Calculated properties

PBEsol+DMFT predicts that WMo2O8 [C2/m] has a calculated band gap of 0.00 eV.

HSE06 predicts that B3AsSb2 [Cm] has a calculated band gap of 0.00 eV.

MVS predicts that Y2Zr2BiSb [I4mm] has a calculated band gap of 0.00 eV.

r2SCAN+D3(BJ)-ATM predicts that C4H6N2Te4 [P-1] (at 1 GPa) has a calculated band gap of 0.87 eV.

HSE06 predicts that In6AlP3As4 [R3m] has a calculated band gap of 0.00 eV.

HSE06 predicts that Al5As4Sb [Imm2] (+2.4% biaxial strain in the (001) plane) has a calculated band gap of 1.61 eV.

r2SCAN+D3(BJ) gives CH4 [I-43m] (at 1 GPa) a calculated band gap of 8.70 eV.

HSEsol predicts that Co2AlSi [Fm-3m] (no spin) has a calculated band gap of 0.00 eV.